| crystal | space group | system | theory | remark | result | measured |
|---|---|---|---|---|---|---|
| AlLaTeO$_{6}$ | P-31c | - | r2SCAN+rVV10 | - | effective mass of electrons 0.73 m_0 | - |
| MgHgS2 | I-42d | - | r2SCAN+rVV10 | - | bulk modulus K 61 GPa | - |
| NiAg4O | I4/mmm | - | r2SCAN | - | cell volume per atom 14.9 Å3/atom | - |
| Ti$_{6}$CN$_{5}$ | C2/m | (131) face | r2SCAN | on (131), N next to Ti, H to N | E$_{ads}$(dissociated NH$_{3}$, adjacent fragments, r2SCAN) 0.18 eV | - |
| InMg$_{14}$Ag$_{4}$SbTe$_{20}$ | I-4 | (100) face | r2SCAN+rVV10 | - | ionization energy 5.34 eV | - |
| AlP | P6$_{3}$ | - | r2SCAN | - | D$_{calc}$ 2.26 g/cm3; energy above the convex hull of competing phases 68 meV per atom; energy of cohesion 4.18 eV/atom | AlP (F-43m): cohesive energy = 4.21 eV per atom (atomisation enthalpy); AlP (cubic, F-43m): density = 2.4 g/cm³ (300 K) |
| Y$_{2}$Pb$_{2}$O$_{7}$ | Fd-3m | - | HSE06 | - | magnetic moment per atom 0.00 μB per atom | - |
| Pt2AgAu3 | Cmcm | - | r2SCAN+D4 | - | cell volume per atom 16.8 Å3/atom | - |
| Ti$_{3}$GeO$_{8}$ | P-4m2 | - | r2SCAN+U | - | D$_{calc}$ 4.23 g/cm3; energy above the convex hull of competing phases 32 meV per atom | - |
| TlGeAsO6 | P312 | - | r2SCAN+rVV10 | - | magnetic moment per atom 0.00 μB per atom | - |
| Y$_{3}$O$_{4}$HSe | R-3m | start: r²SCAN, carriers: holes | G₀W₀@r2SCAN, with spin-orbit coupling where it matters, at 300 K | - | valence-band density of states mass from G₀W₀ 1.00 m_0 | - |
| RhIrB2 | C2/m | (001) surface, slab: large | r2SCAN | - | H$_{2}$O adsorption energy (r2SCAN) -0.65 eV | - |